Computed values

Ti(C5Me5)(OMe)3 adsorbed on bare C54-TiSi2(001), coverage 0.64 per nm², intact / r2SCAN+rVV10 (remark: partly dissociated, with a bond stretched by over 18%; the thin slab distorts; the surface is metastable, as it has a lower form) / shortest bond from adsorbate Ti to surface Si 2.70 Å / shortest bond from adsorbate C to surface Ti 2.68 Å / shortest bond from adsorbate O to surface Ti 1.95 Å / largest change in Ti-O bond length on adsorption 0.327 Å / largest change in Ti-C bond length on adsorption 0.132 Å / largest change in C-O bond length on adsorption 0.029 Å